DFT results

## Sr3Ti2SnO9 (space group P4/mmm, no. 123)
DFT (PBEsol) results
formation energy per atom: -2.95 eV atom⁻¹